compound; space group; functional; result
C8H7N5O2; P-1; r²SCAN+rVV10; "Pugh ratio (K/G) 2.32; speed of longitudinal sound waves 3.51 km/s; transverse speed of sound 1.84 km/s; Debye sound velocity vD 2.05 km/s; Debye temp. 285 K; minimum lattice thermal conductivity 0.87 W m⁻¹ K⁻¹"
Cs2RbTiF6; P-1; r²SCAN+U; saturation magnetisation μ_0M_s 0.058 T
Pd3Te8; R-3; r²SCAN+rVV10; "ε2 at 3 eV excluding the intraband (Drude) term 13; ε2 at 5 eV excluding the intraband (Drude) term 4.2"
CoPt2; I4/mmm; r2SCAN; "magnitude of ms(Co) with SOC 2.24 Bohr magnetons; magnitude of ms(Pt) with SOC 0.31 Bohr magnetons; net spin moment μS from a spin-orbit calculation 2.74 μB per formula unit"
Mg2MnSbO6; P2_1/m; r²SCAN+U; cell volume per atom 10.4 A^3/atom
CuCoPdS4; Imma; r2SCAN; "occupation n_3p per S atom 4.6; centre of gravity of the occupied S 3p states with respect to the Fermi energy -4.06 eV"
SrPt2Ga; R-3m; r2SCAN; "Re εr at 633 nm wavelength -5.9; optical dielectric constant (imaginary part, 633 nm) 13"
Y2Mo3Ge4; Pnma; r2SCAN; calculated band gap 0.00 eV